Simulation summary

| Crystal | Space group | Case | Theory | Result |
|---|---|---|---|---|
| NbMnAs$_{2}$ | P-3m1, No. 164 | (0001) biaxial strain, ε = +2% | PW91 | mean density of states in a window of roughly ±0.2 eV centred on E$_{F}$ 0.721 states/eV per atom; mean Fermi velocity ⟨v$_{F}$⟩ 3.024 10⁵ m/s; spin polarization near E$_{F}$ -26.75 %; largest single-site spin moment (m$_{max}$) 2.370 Bohr magnetons |
| Ga$_{2}$ZnS$_{2}$Se$_{2}$ | Cmm2, No. 35 | - | SevenNet-0+D3(BJ) (machine-learned potential) | incompressibility 48 GPa |